monoclinic hafnium oxide, (Sn_Hf + W_Hf) complex, Q = 0, S = 1, ~C1 by DD-PBE0 on HSE06 geometries → combined contribution of all hafnium atoms to the net spin magnetisation 0.06 electrons, combined contribution of all oxygen atoms to the net spin magnetisation 0.43 electrons, combined contribution of all tin atoms to the net spin magnetisation 0.01 electrons, combined contribution of all tungsten atoms to the net spin magnetisation 1.50 electrons
excess Ga atom in non-crystalline Ta3N5, charge state +3, averaged over the lowest-energy site in each cell by r²SCAN (remark: a learned potential made the glass) → Bader charge of Ga 1.73 e, total spin moment of the cell 0.0 μ_B
C (Fd-3m), Al on C's site next to Si on C's site, charge +1, atom: C with 3 C at 1.52 to 1.54 Å and 1 Si at 1.79 Å, 1.8 Å from the defect by HSE06 ΔSCF on r²SCAN geometries (remark: such values missed their lab check; one k-point can split like atoms by about 0.3 eV) → C 1s XPS chemical shift relative to the defect-free host -0.68 eV
elementary step CH3* → CH2* + H* over Ru(10-15) in the presence of 7.4 preadsorbed CH3 species per nm², cell cross-section 1.35 nm^2 by harmonic transition-state theory on rev-vdW-DF2 (remark: this method missed its lab check on clean surfaces' barriers) → log10 k_fwd (s⁻¹) at 200 °C 9.9, log10 k_fwd (s⁻¹) at 300 °C 10.4, log10 k_fwd (s⁻¹) at 400 °C 10.8, common logarithm of the rate constant of the back reaction in s⁻¹ per site, at 300 °C and unit coverages 7.4
amorphous oxide of Ga and Zn in the atomic ratio 1:1, Zn atom (bonded to 4 O; 3.93 Å from the defect) at an O vacancy (charge 0; the missing O was bonded to 1 Ga and 2 Zn; nearest metals Ga at 1.4 Å, Zn at 1.5 Å, Zn at 1.8 Å, Ga at 3.3 Å and Ga at 3.4 Å) by LAK on r²SCAN geometries (remark: such values missed their lab check; a learned potential made the glass; the sign means little, as η is near 1) → ⁶⁷Zn quadrupolar coupling constant C_Q -7.9 MHz
aluminum nitride (AlN), (C_N + V_N) complex, charge +2, Cs symmetry, local vibrational mode: the only one by PBEsol at r²SCAN's lattice (remark: may lie within the host's longitudinal optical band) → wave number within the harmonic approximation 900 cm⁻¹
β-silicon nitride, Tc_Si defect, overall spin moment 0 μB when the defect charge is -1, 1 μB when it is -2 by r²SCAN (remark: the carrier changes its orbital on the way; from an extrapolated curve; such barriers missed their lab check, and real ones can be far lower) → height of the crossing point above the initial-state minimum in the configuration coordinate diagram, electron capture at q = -1 0.00 eV
Ge dangling bond with three Ge back-bonds in the near-interface region of Ge(001) covered by GeO2, 0.9 Å into the Ge from interface 1, total charge 0, reaction: among the atoms of Ge• + NH3, a step that breaks Ge-Ge and N-H and forms Ge-H and Ge-N by RPBE + transition-state theory with a kT/h prefactor (remark: one path at one site in one model; a more direct path may be much lower; may include a change elsewhere in the stack; more than one step, with one saddle converged; not checked against measurements) → log10 of the zero-point-energy-corrected forward reaction frequency in Hz (s⁻¹) at 125 °C -16.7, log10 of the zero-point-energy-corrected forward reaction frequency in Hz (s⁻¹) at 400 °C -4.4